{"compound": "BiHg₆Ag₂SbO₁₂", "space_group": "R3̄, #148", "method": "WC", "remark": "doubtful: the gap is so narrow that the bands may be inverted", "mean electron effective mass [electron masses]": 0.68}
{"compound": "Se", "space_group": "Pm3̄m, #221", "system": "(111) slab, 9.7 Å slab", "method": "r2SCAN+D3(BJ)-ATM", "ionization potential [eV]": 6.11, "measured": "Se (amorphous): ionisation energy = 5.7 eV (photoemission threshold)"}
{"compound": "GaSe", "space_group": "P6̄m2, #187", "system": "substitutional platinum on the selenium site (PtSe) (site 2 of 2), 1 of 16 replaced", "method": "rVV10", "substitution energy [eV]": 1.37}
{"compound": "SrBaPBr", "space_group": "R3m, #160", "system": "(112̄0) slab, 9.0 Å slab", "method": "HSE06", "calculated band gap [eV]": 1.78}
{"compound": "L12 PtNi3", "space_group": "Pm-3m", "system": "Ta substituting for Ni, 1 in 24", "method": "r2SCAN", "density of states within about 0.4 eV of the Fermi level [states/eV per atom]": 1.090, "spin polarisation near the Fermi level [%]": -68.51, "net spin moment of the cell [μB]": 19.88, "largest spin moment on one atom [μB]": 0.957}
{"compound": "In₂Zn₂O₅", "space_group": "R3m, #160", "system": "(112̄0) slab, 6.9 Å slab", "method": "HSEsol+SOC", "electron affinity [eV]": 4.33}
{"compound": "Sb₆TeSe₃", "space_group": "Pm, #6", "method": "PET-MAD-S 1.6 (machine-learned potential)", "volume [Å³ per atom]": 29.1}
{"compound": "Ba6NO3F2", "space_group": "C2/m", "system": "neutral Ba vacancy (site 2 of 2), 36-atom cell", "method": "SG4", "density of states within about 0.4 eV of the Fermi level [states/eV per atom]": 0.141}
{"compound": "GaAl3PSb3", "space_group": "R3m", "method": "r2SCAN", "lattice constant a [Å]": 4.250, "lattice constant c [Å]": 41.63, "density [g/cm³]": 4.184, "mean distance to the nearest neighbour [Å]": 2.554, "shortest distance between two atoms [Å]": 2.367}
{"compound": "Al2Se3", "space_group": "Imm2", "system": "(110) surface, 14.5 Å film", "method": "HSE03", "calculated band gap [eV]": 2.95, "measured": "bulk Al2Se3 (wurtzite, P63mc): band gap = 3.1 eV (298 K)"}
{"compound": "Rh₅NbScZr₅", "space_group": "P1, #1", "system": "dopants far apart", "method": "HSE06", "density of states within about 0.4 eV of the Fermi level [states/eV per atom]": 0.490}
{"compound": "Mo₃W₃Ta₂", "space_group": "Pmm2, #25", "system": "neutral tantalum vacancy (VTa) (next to 4 Mo, 4 Ta and 6 W), pure-element reservoirs, 32-atom supercell", "method": "PBEsol", "formation energy [eV]": 4.37}